Fe(Si) in 4H-SiC (#186) (global-minimum configuration found for each charge state) was studied in r2SCAN meta-GGA (remark: not checked against measurements), where its defect relaxation volume for q = 0 equals 2.8 Å^3, its strain derivative of the formation energy in charge state 0 under tensile biaxial strain in the (001) plane equals -47 meV/%, its dE_f/dε for uniaxial stress ∥ [100] (ε > 0 in tension, q = 0, min. over orientations) equals -31 meV/% and its highest slope of formation energy vs. tensile strain among defect orientations, uniaxial stress along [100], charge 0 equals 6 meV/%.
Within HSE06 hybrid DFT, C on O's site next to interstitial H in alpha-Al2O3 (R-3c) (in its lowest form at each charge) (remark: not checked against measurements) is found to have a relaxation volume in charge state +1 with the Fermi level at the valence band maximum of 7.3 Å^3, a relaxation volume for q = +1, E_F at the CBM of 15.5 Å^3, a biaxial strain coefficient of the formation energy ((001) plane, tensile strain positive) in charge state +1, Fermi energy at the valence-band maximum of -125 meV/%, a rate of change of the formation energy with uniaxial-stress tensile strain along [100], q = +1, Fermi energy at the valence band edge, lowest value over orientations of -67 meV/% and a maximum strain derivative of the defect formation energy over orientations, uniaxial tension along [100], charge state +1, Fermi level at the VBM of -24 meV/%.
Within HSE06 hybrid DFT, C on Si's site next to Ga on Si's site in diamond cubic Si (Fd-3m) (in its lowest form at each charge) is found to have a relaxation volume in charge state -1 with the Fermi level at the valence band maximum of -21.6 Å^3, a relaxation volume for q = -1, E_F at the CBM of -18.8 Å^3, a biaxial strain coefficient of the formation energy ((001) plane, tensile strain positive) in charge state -1, Fermi energy at the valence-band maximum of 166 meV/%, a rate of change of the formation energy with uniaxial-stress tensile strain along [110], q = -1, Fermi energy at the valence band edge, lowest value over orientations of 73 meV/% and a maximum strain derivative of the defect formation energy over orientations, uniaxial tension along [110], charge state -1, Fermi level at the VBM of 82 meV/%.
Within HSE06 hybrid DFT, Mn on Al's site in wurtzite AlN (P63mc) (in its lowest form at each charge) (remark: not checked against measurements) is found to have a relaxation volume in charge state +1 with the Fermi level at the valence band maximum of 0.7 Å^3, a relaxation volume for q = +1, E_F at the CBM of 7.7 Å^3, a biaxial strain coefficient of the formation energy ((001) plane, tensile strain positive) in charge state +1, Fermi energy at the valence-band maximum of 38 meV/%, a rate of change of the formation energy with uniaxial-stress tensile strain along [100], q = +1, Fermi energy at the valence band edge, lowest value over orientations of -25 meV/% and a maximum strain derivative of the defect formation energy over orientations, uniaxial tension along [100], charge state +1, Fermi level at the VBM of 38 meV/%.
Cr(Ga) in beta-Ga2O3 (#12) (global-minimum configuration found for each charge state) was studied in HSE06 hybrid DFT (remark: not checked against measurements), where its relaxation volume in charge state +2 with the Fermi level at the valence band maximum equals 1.3 Å^3 and its relaxation volume for q = +2, E_F at the CBM equals 16.1 Å^3.
N on O's site next to a vacancy of O in HfO2 (Pca21) (in its lowest form at each charge) was studied in HSE06 hybrid DFT (remark: not checked against measurements), where its relaxation volume in charge state -1 with the Fermi level at the valence band maximum equals 0.5 Å^3, its relaxation volume for q = -1, E_F at the CBM equals -0.9 Å^3, its biaxial strain coefficient of the formation energy ((001) plane, tensile strain positive) in charge state -1, Fermi energy at the valence-band maximum equals -34 meV/% and its linear coefficient of E_f(ε) for uniaxial stress in the [100] direction, ε > 0 in tension, charge state -1, ε_F at the VBM equals 14 meV/%.
Interstitial C in wurtzite ZnO (P63mc) (in the lowest form on its migration path) was studied in GGA-PBEsol (remark: a rival form or path lies close; not checked against measurements), where its relaxation volume in charge state +2 with the Fermi level at the valence band maximum equals 23.2 Å^3 and its relaxation volume for q = +2, E_F at the CBM equals 26.4 Å^3.
Within r2SCAN meta-GGA, vanadium (V, which isn't a vacancy) on C's site in C (Fd-3m) (in its lowest form at each charge) is found to have a relaxation volume in charge state -1 with the Fermi level at the valence band maximum of 11.4 Å^3, a relaxation volume for q = -1, E_F at the CBM of 10.6 Å^3, a biaxial strain coefficient of the formation energy ((001) plane, tensile strain positive) in charge state -1, Fermi energy at the valence-band maximum of -575 meV/% and a linear coefficient of E_f(ε) for uniaxial stress in the [110] direction, ε > 0 in tension, charge state -1, ε_F at the VBM of -284 meV/%.
Within HSE06 hybrid DFT, interstitial H next to interstitial O in bixbyite In2O3 (Ia-3) (in its lowest form at each charge) (remark: the pair may not be bound; not checked against measurements) is found to have a relaxation volume in charge state +2 with the Fermi level at the valence band maximum of 14.2 Å^3 and a relaxation volume for q = +2, E_F at the CBM of 26.1 Å^3.
Within DD-r2SCAN, Si(Hf)-C(O) in HfZrO4 (#7) (ordered alloy, lowest-energy configuration for each charge state) (remark: not checked against measurements) is found to have a relaxation volume in charge state +2 with the Fermi level at the valence band maximum of -2.4 Å^3, a relaxation volume for q = +2, E_F at the CBM of 2.0 Å^3, a biaxial strain coefficient of the formation energy ((001) plane, tensile strain positive) in charge state +2, Fermi energy at the valence-band maximum of 151 meV/% and a linear coefficient of E_f(ε) for uniaxial stress in the [100] direction, ε > 0 in tension, charge state +2, ε_F at the VBM of -10 meV/%.
F(i)-Mg(Zn) in InGaZnO4 (#10) (cations ordered, energetically most favourable configuration at each charge) was studied in HSE06 hybrid DFT (remark: not checked against measurements), where its relaxation volume in charge state -1 with the Fermi level at the valence band maximum equals 5.7 Å^3, its relaxation volume for q = -1, E_F at the CBM equals 2.1 Å^3, its biaxial strain coefficient of the formation energy ((001) plane, tensile strain positive) in charge state -1, Fermi energy at the valence-band maximum equals -213 meV/% and its linear coefficient of E_f(ε) for uniaxial stress in the [100] direction, ε > 0 in tension, charge state -1, ε_F at the VBM equals -53 meV/%.
W(Ti) in rocksalt TiC (#225) was studied in GGA-PBEsol (remark: not checked against measurements), where its Ω_rel equals 0.1 Å^3, its slope of the defect formation energy versus biaxial strain in the (001) plane (tensile positive) equals -2 meV/% and its ∂E_form/∂ε for [100] uniaxial loading with free lateral relaxation, tensile strain positive equals -1 meV/%.
Ti(Zr) in monoclinic ZrO2 (global-minimum configuration found for each charge state) was studied in r2SCAN meta-GGA (remark: not checked against measurements), where its defect relaxation volume for q = 0 equals -5.3 Å^3, its strain derivative of the formation energy in charge state 0 under tensile biaxial strain in the (001) plane equals 112 meV/% and its slope of defect formation energy vs. axial tensile strain, uniaxial stress in the [100] direction, q = 0 equals 28 meV/%.
Within r2SCAN meta-GGA, v(O)-N(O) in MgO (#225) (global-minimum configuration found for each charge state) (remark: not checked against measurements) is found to have a relaxation volume in charge state +1 with the Fermi level at the valence band maximum of 7.5 Å^3, a relaxation volume for q = +1, E_F at the CBM of 17.3 Å^3, a minimum dE_f/dε over defect orientations for biaxial tensile strain in the (001) plane, q = +1, E_F at the VBM of -119 meV/%, a largest (most positive) strain derivative of the formation energy among defect orientations, (001) biaxial tension, charge state +1, Fermi level at the valence band maximum of -85 meV/%, a rate of change of the formation energy with uniaxial-stress tensile strain along [110], q = +1, Fermi energy at the valence band edge, lowest value over orientations of -57 meV/% and a maximum strain derivative of the defect formation energy over orientations, uniaxial tension along [110], charge state +1, Fermi level at the VBM of -23 meV/%.
As(Si) in β-Si3N4 (global-minimum configuration found for each charge state) was studied in DD-r2SCAN (remark: not checked against measurements), where its relaxation volume in charge state -1 with the Fermi level at the valence band maximum equals 4.9 Å^3, its relaxation volume for q = -1, E_F at the CBM equals 2.7 Å^3, its biaxial strain coefficient of the formation energy ((001) plane, tensile strain positive) in charge state -1, Fermi energy at the valence-band maximum equals -240 meV/%, its rate of change of the formation energy with uniaxial-stress tensile strain along [100], q = -1, Fermi energy at the valence band edge, lowest value over orientations equals -156 meV/% and its maximum strain derivative of the defect formation energy over orientations, uniaxial tension along [100], charge state -1, Fermi level at the VBM equals 19 meV/%.
Within r2SCAN meta-GGA, Re on Sc's site in Al3Sc (Pm-3m) is found to have an Ω_rel (supercell size: 216 sites) of -12.1 Å^3, a separation between the defect atom and its nearest Al neighbour of 2.82 angstrom and a net atomic charge of the Re defect atom from Bader analysis of -3.41 e.
V(Ti)-Nb(Ti) in rocksalt TiN (#225) (in the most stable geometry along its diffusion pathway) was studied in RPBE (remark: not checked against measurements), where its Ω_rel equals -0.7 Å^3.
Ag(Si) in α-quartz SiO2 (global-minimum configuration found for each charge state) was studied in DD-r2SCAN (remark: not checked against measurements), where its relaxation volume in charge state -2 with the Fermi level at the valence band maximum equals 22.7 Å^3 and its relaxation volume for q = -2, E_F at the CBM equals -18.6 Å^3.
Within r2SCAN meta-GGA, interstitial Zr in wurtzite GaN (P63mc) (in the lowest form on its migration path) (remark: a rival form or path lies close; a doubtful electronic state; not checked against measurements) is found to have a relaxation volume in charge state +2 with the Fermi level at the valence band maximum of 25.6 Å^3 and a relaxation volume for q = +2, E_F at the CBM of 37.1 Å^3.
Within DD-r2SCAN, Bi on Ti's site in anatase TiO2 (I41/amd) (in its lowest form at each charge) (remark: not checked against measurements) is found to have a relaxation volume in charge state -1 with the Fermi level at the valence band maximum of 20.3 Å^3, a relaxation volume for q = -1, E_F at the CBM of 20.5 Å^3, a biaxial strain coefficient of the formation energy ((001) plane, tensile strain positive) in charge state -1, Fermi energy at the valence-band maximum of -220 meV/% and a linear coefficient of E_f(ε) for uniaxial stress in the [100] direction, ε > 0 in tension, charge state -1, ε_F at the VBM of -88 meV/%.
C(i) in cubic BN (in the most stable geometry along its diffusion pathway) was studied in GGA-PBEsol (remark: a rival form or path lies close; not checked against measurements), where its defect relaxation volume for q = 0 equals 11.3 Å^3.